Computed values

Mg2PCl(11-20) surface [P-6m2, No. 187], 11.2 Å slab | r²SCAN+rVV10 (remark: doubtful: it includes the strain energy of another functional's geometry) | surface energy 0.44 J/m²
anti-CdI2-type dititanium monoxide(10-10) surface, 7.7 Å slab | PBEsol | surface energy 2.87 J/m²
monoclinic strontium chromate(VI), (001) facet, 6.9 Å slab | PET-MAD-S 1.6 (machine-learned potential) | surface energy 0.37 J/m²
NiAs-type PtSn(11-20) surface, 4.1 Å slab | PBEsol | surface energy 1.06 J/m²
RuPtO4 [Cmmm], (100) surface, 9.7 Å film | MACE-MPA-0 (machine-learned potential) | surface energy 0.98 J/m²
CoNi2Al3(10-10) surface [P-3m1, No. 164], 3.5 Å slab | r2SCAN (remark: doubtful: it includes the strain energy of another functional's geometry) | surface energy 2.30 J/m²
Ga3P2As [P3m1], (11-20) surface, 7.8 Å film | PBEsol | surface energy 0.78 J/m²
BaNi2P2 [I4/mmm], (100) surface, 5.9 Å film | LDA (remark: doubtful: it includes the strain energy of another functional's geometry) | surface energy 1.12 J/m²
ZrTi3O8 [Cmmm], (010) surface, 9.8 Å film | r2SCAN | surface energy 0.98 J/m²
HfNiSi2(100) surface [Pmn2_1, No. 31], 5.8 Å slab | PBE | surface energy 1.40 J/m²
D011 nickel trialuminide(010) surface, 11.0 Å slab | PBEsol | surface energy 1.71 J/m²
LiNbS3 [R-3], (11-20) surface, 9.2 Å film | PBEsol | surface energy 0.38 J/m²